Computed values

With DFT (PBEsol), we obtain for GdRu2Pb2 [I4/mmm] a ρ of 11.48 g/cm^3, a mean nearest-neighbour distance of 2.790 Å, a unit cell dimension a of 4.516 Å, a c lattice constant of 10.98 Å and an average Pb-site bond length (5 nearest neighbors) of 2.662 Å.

Calculations on FeSiO3 [C2/c] (spins alternating (001) planes) with DFT (PBEsol) yield a ρ of 3.998 g/cm^3 and a mean nearest-neighbour distance of 1.709 Å. When FeSiO3 (ferrosilite (orthorhombic pyroxene), Pbca) is measured, the density is 4.002 g/cm³ (single crystal, 298 K).

With DFT (PBEsol), we obtain for CdZnGeO4 [#26] a ρ of 6.998 g/cm^3, a mean nearest-neighbour distance of 1.981 Å, a unit cell dimension a of 2.966 Å, a b lattice parameter of 5.259 Å, a c lattice constant of 9.567 Å and an average Ge-site bond length (6 nearest neighbors) of 1.934 Å.

Calculations on AuScSSe [P3m1] with PBE+D3(BJ) yield a ρ of 6.221 g/cm^3, a mean nearest-neighbour distance of 2.489 Å, a unit cell dimension a of 4.218 Å and an avg. 1NN shell distance (Sc site) of 2.403 Å.

Calculations on ordered W3Ga0.5Al0.5 [#200] with DFT (PBEsol) yield a ρ of 16.38 g/cm^3, a mean nearest-neighbour distance of 2.548 Å, a unit cell dimension a of 4.955 Å and an average W-site bond length (14 nearest neighbors) of 2.879 Å.

With DFT (PBE), we obtain for BiSbSe3 [#9] a ρ of 6.181 g/cm^3, a mean nearest-neighbour distance of 2.717 Å, a unit cell dimension a of 10.87 Å, a b lattice parameter of 7.972 Å, a c lattice constant of 7.314 Å and a conventional unit-cell parameter β of 105.7 degrees.

Calculations on TaSbV2O10 [#75] with DFT (PBEsol) yield a ρ of 5.279 g/cm^3, a mean nearest-neighbour distance of 1.764 Å, a unit cell dimension a of 6.736 Å, a c lattice constant of 3.914 Å and an average Sb-site bond length (6 nearest neighbors) of 1.984 Å.

With PBE+D3(BJ), we obtain for As2SbTe3 [#156] a ρ of 6.607 g/cm^3, a mean nearest-neighbour distance of 2.874 Å, a unit cell dimension a of 4.109 Å, a c lattice constant of 22.49 Å and an avg. 1NN shell distance (As site) of 2.888 Å.